First-principles data

Task: estimate the optB88-vdW//rev-vdW-DF2 result for the conversion of adsorbed HCOOH to adsorbed COOH plus adsorbed hydrogen on Ru(0001) covered beforehand by 1.3 DMPD per nm² (1.59 nm² cell, dmpd: 2,4-dimethylpentadienyl) (remark: the same calculation in rev-vdW-DF2 missed its lab check on clean surfaces' barriers; the saddle has no imaginary mode on a rigid slab; any barrier to entering the layer is left out).
Answer: Ea,app (from the gas-phase reactant) -0.56 eV

Q: What does optB88-vdW//rev-vdW-DF2 give for the Si2H6* → SiH3SiH2* + H* step on an Ir(111) slab with 2.5 Me-amd per nm² already adsorbed (1.61 nm² cell, Me-amd: N,N'-dimethylacetamidinate) (remark: the same calculation in rev-vdW-DF2 missed its lab check on clean surfaces' barriers; the saddle is mainly another motion than the bond's breaking; further bonds break past the saddle)?
A: The Ea,app (from the gas-phase reactant) is -0.26 eV.

Q: What does rev-vdW-DF2 give for the reaction Mo((CH3)3CN)2(N(CH3)2)2* → Mo((CH3)3CN)2(N(CH3)2)* + N(CH3)2* on Mo(321) precovered with 5.4 CH3 per nm² (1.67 nm² cell) (remark: this method missed its lab check on clean surfaces' barriers; the barrier may be far too high, as the path may not begin at the reactant's lowest pose; the saddle has no imaginary mode on a rigid slab; the layer rearranges into a higher form than its reference, and a lower one may exist; the search may have missed a lower arrangement of the layer)?
A: The Ea,app (from the gas-phase reactant) is -0.89 eV and the ΔETS relative to the clean surface (gas-phase reference for both) is 3.54 eV.

Task: estimate the RPBE//rev-vdW-DF2 result for CO loss from Rh(CH2CHCH2)(CO)2* to give Rh(CH2CHCH2)(CO)* and CO* on Rh(211) with a pre-existing adlayer of 7.5 CO per nm² (supercell area of 1.07 nm²).
Answer: Ea,app (from the gas-phase reactant) 1.60 eV